According to r2SCAN ΔSCF, an O atom (neighbours Ga at 1.94 Å (which has 5 O), In at 2.05 Å (6 O), In at 2.09 Å (6 O)) in In-Ga-O in the amorphous phase (In:Ga at. ratio 3:1) (defect-free, melt-quenched sample 7) (remark: not checked against measurements; a learned potential made the glass) has a core-level O 1s binding-energy shift (relative to its element's mean in the defect-free film) of -0.29 eV.
At the HSE06 on r2SCAN+rVV10 geometries level, ZrO2 (polar orthorhombic, No. 29) doped with La and V on 3.12% and 3.12% of the cation sites respectively (stress-free, one Zr30LaVO64 SQS, homogeneous ferroelectric reversal, oxygen shifting across the cation planes via the Pbcm phase) shows a calculated band gap (at the transition state) of 3.21 eV.
According to r2SCAN+rVV10, the reaction Al-O + HBr → Al-Br + H-O of one molecule with one Al-O bond in amorphous-phase Al2SiO5 (at one 1.92 Å bond picked for a low transition state and for a low product, with the attacked Al bonded to 5 O, and the leaving O to 3 Al at angles of 124° and 127° to the bond, with the molecule beside it, before it reacts) (remark: a learned potential made the glass) has a distance from the attacked Al to the leaving O of 1.92 Å, a distance from the attacked Al to the molecule's Br of 3.57 Å, a distance from the molecule's Br to the transferred H of 1.50 Å and a distance from the leaving O to the transferred H of 3.89 Å.
According to harmonic transition-state theory on optB88-vdW//rev-vdW-DF2, the reaction Ir(Me-amd)(CO)2* → Ir(Me-amd)(CO)* + CO* on Ir(111) precovered with 1.9 Me-amd per nm² (1.61 nm² cell, Me-amd: N,N'-dimethylacetamidinate) (remark: the same calculation in rev-vdW-DF2 missed its lab check on clean surfaces' barriers; may be too fast, as any rise to the separated fragments isn't counted) has a log10 of the forward rate constant in s⁻¹ (200 °C) of 10.9, a log10 of the forward rate constant in s⁻¹ (300 °C) of 11.2, a log10 of the forward rate constant in s⁻¹ (400 °C) of 11.4 and a log10 of the reaction probability per collision from the gas (300 °C, if the layer doesn't block it) of 0.0.